| Compound | Space group | Method | Magnetisation [T] | Spin polarisation at Fermi level [%] |
|---|---|---|---|---|
| Cr2Eu5O12 | C2/m, monoclinic | r2SCAN | 1.52 | 100 |
| La3Ni2Y | C2/m, monoclinic | r2SCAN | 0.026 | -3 |